DFT results

With r2SCAN+U+rVV10, we obtain for monoclinic Mo$_7$MnBr$_{16}$Cl$_8$ in Cm, monoclinic (remark: the magnetic order is undecided) a magnetic moment per atom of 0.03 μB per atom.